DFT results

CuPt₄Co₃ (P4/mmm, no. 123), (1 1 0) slab, 3.8 Å thick film / r2SCAN meta-GGA / work function: 5.17 eV